Simulation summary

Ag₂CuSn (space group P2₁/m, #11)
functional: LDA
shortest Ag nearest-neighbour distance: 2.673 Å
maximum first-shell Ag–neighbour separation r_max: 3.178 Å